Q: What does r2SCAN+rVV10//rev-vdW-DF2 give for the reaction Ru(chd)(CO)3* → Ru(chd)(CO)2* + CO* on Ru(0001) precovered with 7.5 NH per nm² (1.59 nm² cell, chd: 1,3-cyclohexadiene) (remark: the same calculation in rev-vdW-DF2 missed its lab check on clean surfaces' barriers; the top lies below the separated reactants or products)?
A: The forward barrier Ea,fwd, referenced to the adsorbed reactant is -0.04 eV, the apparent activation barrier, referenced to the gas-phase reactant is -3.64 eV and the transition-state destabilization relative to the clean surface, both energies referenced to the gas (positive = less stable) is 0.53 eV.

Task: estimate the rev-vdW-DF2 result for the reaction HCOO* → CO2* + H* on Mo(111) (remark: this method missed its lab check; the path may rise further; only an estimate, as no saddle converged).
Answer: forward barrier Ea,fwd, referenced to the adsorbed reactant 0.38 eV

Task: estimate the RPBE//rev-vdW-DF2 result for AlH3F* → AlH3* + F* on the Al-terminated Al3Ta(110) surface (remark: only an estimate, as no saddle converged).
Answer: forward barrier Ea,fwd, referenced to the adsorbed reactant 0.18 eV

Q: What does r2SCAN+rVV10//rev-vdW-DF2 give for the reaction cyclo[C(CH2CH3)(Si)CHCHCHCH]* → (EtCp)* + Si* on Ru/Si-terminated CsCl-type RuSi(110) (remark: the same calculation in rev-vdW-DF2 missed its lab check)?
A: The forward barrier Ea,fwd, referenced to the adsorbed reactant is 0.69 eV.